| formula | space group | case | theory | remark | result |
|---|---|---|---|---|---|
| InAs | F-43m | Cd_In at the (111) intrinsic stacking fault, q = -1 | r²SCAN (VASP) | not checked against measurements; uncertain by about 0.005 eV from the potential step across the fault | dopant segregation energy at the site closest to the fault plane, taken from the side of the polar fault with the lower dopant energy, negative values meaning segregation is favored 0.022 eV; dopant segregation energy at the most favorable site near the fault, taken from the side of the polar fault with the lower dopant energy, negative values meaning segregation is favored 0.003 eV |
| AlAs | F-43m | As vacancy at the antiphase boundary on (110), after sliding sideways from the ideal structure, charge +1 | r2SCAN | not checked against measurements; the reference site may not be converged | segregation energy at the site closest to the fault plane (negative = bound) -1.311 eV |
| InSb | F-43m | interstitial Na at the intrinsic stacking fault on (111), charge +1 | PBEsol on rescaled r²SCAN geometries (VASP) | not checked against measurements; uncertain by about 0.005 eV from the potential step across the fault | minimum segregation energy over sites in the planar fault, for the side of the polar fault on which the defect has the lower energy, negative if bound to the fault -0.216 eV |
| GaN | P6_3mc | interstitial sodium at a prismatic stacking fault lying in the (11-20) plane, shift vector 1/2[1-101], supercell charge +1 | PBEsol on r²SCAN geometries | not checked against measurements | segregation energy for the most stable site in the planar fault, with negative values meaning binding -2.524 eV |
| Ag | Fm-3m | P on Ag's site at the top of the slip by 1/6[11-2] on (111) | PBEsol on r²SCAN geometries | not checked against measurements | segregation energy at the site closest to the fault plane (negative = bound) -0.083 eV |
| Ta | Im-3m | Nb substituting for Ta at the (112) coherent twin boundary, with an in-plane translation away from the ideal structure | PBEsol on r²SCAN geometries | not checked against measurements | segregation energy at the site closest to the fault plane (negative = bound) 0.046 eV; E_seg at the most stable site near the fault, negative for binding -0.033 eV |
| GaSb | F-43m | interstitial copper at a coherent (111) twin boundary, rotation twin, q = +1 | HSE06 on r²SCAN geometries | not checked against measurements | minimum segregation energy over sites in the planar fault, for the side of the polar fault on which the defect has the lower energy, negative if bound to the fault -0.030 eV |
| InN | P6_3mc | gallium on the indium site at the (10-10) inversion domain boundary (IDB*), q = 0 | HSE06 on r²SCAN geometries | not checked against measurements | segregation energy at the site closest to the fault plane (negative = bound) -0.044 eV; E_seg at the most stable site near the fault, negative for binding -0.075 eV |
| SiC | P6_3mc | Al_Si at a triple Shockley stacking fault (3SSF) of type (5,3) on (0001), 4H polytype, Zhdanov stacking sequence running towards the silicon face, in the -1 charge state | HSE06 on r²SCAN geometries (VASP) | not checked against measurements; uncertain by about 0.01 eV from the potential step across the fault | segregation energy (on the site nearest the fault plane, negative if bound, from the bulk's hexagonal site, from the side of the polar fault on which the guest's energy is lower) 0.134 eV; segregation energy (on the lowest site near the fault, negative if bound, from the bulk's hexagonal site, from the side of the polar fault on which the guest's energy is lower) 0.065 eV |
| Cu | Fm-3m | Sc_Cu at the unstable stacking fault along the 1/2[1-10] slip path on (110) | r2SCAN | not checked against measurements; the reference site may not be converged | segregation energy at the site closest to the fault plane (negative = bound) -0.275 eV |
| Ge | Fd-3m | interstitial Ni at the intrinsic stacking fault on (111), charge 0 | HSE06 on r²SCAN geometries (VASP) | not checked against measurements | segregation energy for the most stable site in the planar fault, with negative values meaning binding -0.188 eV |
| Os | P6_3/mmc | Li_Os at the (0001) I2 stacking fault | PBEsol on r²SCAN geometries | not checked against measurements; the reference site may not be converged | segregation energy at the site closest to the fault plane (negative = bound) -0.385 eV |
| W | Im-3m | Li_W at the unstable stacking fault along the 1/2[1-11] slip path on (110) | r2SCAN | not checked against measurements; the reference site may not be converged | segregation energy at the site closest to the fault plane (negative = bound) -0.645 eV; change in fault energy per 1% of sites, estimated for a dilute random solid solution -30.3 mJ/m² |
| InP | F-43m | As substituting for In at the (111) coherent twin boundary, rotation twin, q = 0 | PBEsol on rescaled r²SCAN geometries (VASP) | not checked against measurements | segregation energy at the site closest to the fault plane (negative = bound) -0.018 eV; E_seg at the most stable site near the fault, negative for binding -0.057 eV |
| IrAl | Pm-3m | Mn substituting for Ir at the (110) antiphase boundary, 1/2[1-11] shift, after a sideways translation away from the ideal geometry | RPBE on r²SCAN geometries | not checked against measurements; the reference site may not be converged; a structure wasn't relaxed in its final electronic state; the guest's magnetic state differs between sites | segregation energy at the site closest to the fault plane (negative = bound) 0.245 eV |
| substitutional Ti at the Si site 0.4 Å below the Sc-terminated ScSi(010) surface | - | axes c < a < b | rev-vdW-DF2 | this method missed its lab check on pure metals; magnetic, but relaxed without spin; reference state: run without spin, though it may be magnetic | seg. energy (ref. like site at depth 5.4 Å, negative favors this site) -0.31 eV |
| BN | F-43m | Bi_N at the (111) intrinsic stacking fault, q = 0 | PBEsol on r²SCAN geometries | not checked against measurements | segregation energy at the site closest to the fault plane (negative = bound) -0.524 eV |
| Ru | P6_3/mmc | Mn substituting for Ru at the (10-12) coherent twin boundary | r2SCAN | not checked against measurements; this method probably overstates the magnetism | segregation energy at the smaller site in the fault plane (negative = bound) -0.354 eV |
| Rh | Fm-3m | Cr on Rh's site at the intrinsic stacking fault on (111) | r2SCAN | not checked against measurements | segregation energy at the site closest to the fault plane (negative = bound) -0.070 eV; E_seg at the most stable site near the fault, negative for binding -0.085 eV |
| CdTe | F-43m | F substituting for Te at the (111) coherent twin boundary, rotation twin, q = +1 | r2SCAN | not checked against measurements | dopant segregation energy at the site closest to the fault plane, taken from the side of the polar fault with the lower dopant energy, negative values meaning segregation is favored -0.016 eV |
| silver incorporated at one Si lattice site 2.7 Å beneath the IrSi(011) surface (Si-terminated) | - | c > a > b cell setting | rev-vdW-DF2 | this method missed its lab check on pure metals; reference state: a whole plane shifted sideways, so it may depend on the slab's size | seg. energy (ref. like site at depth 4.5 Å, negative favors this site) 0.05 eV |
| Ir | Fm-3m | Fe_Ir at the (111) intrinsic stacking fault | r2SCAN | not checked against measurements | segregation energy at the site closest to the fault plane (negative = bound) -0.291 eV |
| MoSi2 | I4/mmm | Si-site P at a (110) planar stacking fault (SF), fault vector 1/4[1-11] | RPBE on r²SCAN geometries | not checked against measurements | segregation energy at the site closest to the fault plane (negative = bound) 0.179 eV; E_seg at the most stable site near the fault, negative for binding 0.039 eV |
| ZnSe | F-43m | Cl on Se's site at the coherent twin boundary on (111), a rotation twin, charge +1 | PBEsol on r²SCAN geometries | not checked against measurements | dopant segregation energy at the site closest to the fault plane, taken from the side of the polar fault with the lower dopant energy, negative values meaning segregation is favored -0.015 eV |
| Sn filling a single Rh vacancy 0.8 Å beneath the MnP-type RhSi(011) surface with Si termination | - | lattice parameters b < a < c, Sn moves off the lattice site on relaxation | BEEF-vdW on rescaled rev-vdW-DF2 geometries | the same calculation in rev-vdW-DF2 missed its lab check on pure metals; reference state: a whole plane shifted sideways, so it may depend on the slab's size | seg. energy (ref. like site at depth 3.3 Å, negative favors this site) -1.59 eV |
| Ni_Pt in the outermost atomic layer of Pt(111) | - | - | BEEF-vdW on rescaled rev-vdW-DF2 geometries | the same calculation in rev-vdW-DF2 missed its lab check on pure metals; reference state: magnetic, but relaxed without spin | seg. energy (ref. like site at depth 4.6 Å, negative favors this site) 0.46 eV |
| Si | Fd-3m | interstitial Ag at the coherent twin boundary on (111), charge +1 | PBEsol on rescaled r²SCAN geometries (VASP) | not checked against measurements | segregation energy for the most stable site in the planar fault, with negative values meaning binding -0.187 eV |
| O substituting for one Si atom in the top layer of the Co/Si-terminated CoSi(100) surface | - | oxygen relaxes away from the ideal site | RPBE on rescaled rev-vdW-DF2 geometries | the same calculation in rev-vdW-DF2 missed its lab check on pure metals | seg. energy (ref. like site at depth 4.4 Å, negative favors this site) -1.93 eV |
| TiSi2 | Fddd | Si-site O at a (001) planar stacking fault (SF), 1/4[110] shift, indexed in the cell with c > a > b | RPBE on r²SCAN geometries | not checked against measurements; the reference site may not be converged; a lower structure may be missing | segregation energy at the site closest to the fault plane (negative = bound) -0.192 eV |
| RuAl | Pm-3m | Mg substituting for Ru at the (110) antiphase boundary, 1/2[1-11] shift, after a sideways translation away from the ideal geometry | r2SCAN | not checked against measurements | segregation energy at the site closest to the fault plane (negative = bound) 0.233 eV; E_seg at the most stable site near the fault, negative for binding -0.002 eV |
| Zr | P6_3/mmc | Cr_Zr at the (0001) I2 stacking fault | RPBE on r²SCAN geometries | not checked against measurements | segregation energy at the site closest to the fault plane (negative = bound) 0.006 eV; E_seg at the most stable site near the fault, negative for binding -0.104 eV |
| GaAs | F-43m | Ca substituting for Ga at the (111) coherent twin boundary, rotation twin, q = -1 | PBEsol on rescaled r²SCAN geometries (VASP) | not checked against measurements; uncertain by about 0.005 eV from the potential step across the fault | dopant segregation energy at the site closest to the fault plane, taken from the side of the polar fault with the lower dopant energy, negative values meaning segregation is favored -0.070 eV; dopant segregation energy at the most favorable site near the fault, taken from the side of the polar fault with the lower dopant energy, negative values meaning segregation is favored -0.095 eV |